Computed values

SnGe$_2$ (P3m1), neutral fluorine interstitial, 24-atom host supercell, Ge-rich regime / PBEsol / formation enthalpy -2.16 eV
Co$_4$Al$_3$Fe (Im$\bar{3}$m), neutral cobalt vacancy defect, relative to the pure elements, supercell of 32 atoms / PBE / formation enthalpy 1.37 eV